First-principles data

GeVCSn (#25) by revPBE -> electronic density of states near the Fermi level (within about 0.2 eV) 0.666 states/eV per atom, mean magnitude of the group velocity on the Fermi surface 3.519 10⁵ m/s
PdNiSi (#189), ε_biax = +1% in the (11-20) plane by PET-OMat-S (machine-learned potential) -> average volume per atom 12.8 Å^3/atom
Hf3RuN4 (#166) by PET-OMat-S (machine-learned potential) -> elastic constant C44 176.5 GPa, polycrystalline Poisson's ratio ν (Hill average) 0.260, polycrystalline P-wave velocity 6.012 km s⁻¹, polycrystalline transverse sound velocity 3.422 km s⁻¹, Debye temperature from elastic constants 507.6 K
Ti5Cr2N7 (#12), C2/m chemical order, 48% hetero-pairs by revPBE -> electronic density of states near the Fermi level (within about 0.4 eV) 0.394 states/eV per atom, DOS spin polarization near EF -20.94 %, largest local magnetic moment (spin contribution) 1.607 Bohr magnetons
Ga4NPAs2 (#111) by DFT (PBEsol) -> average volume per atom 18.8 Å^3/atom
ordered PbS0.25Se0.75 (#123), -4.5% axial strain along [001] at fixed cross-section by DFT (PBE) -> uniaxial stress σ (positive in tension) -7.270 GPa
MoSeTe (#59) by DFT (PBEsol) (remark: doubtful: it includes the strain energy of another functional's geometry) -> energy per atom referenced to the Pm atomic arrangement -10.34 meV atom⁻¹
ordered MoS0.25Se1.75 (#8), pressure: 4 GPa by PBE0@PBE -> calculated bandgap energy 1.55 eV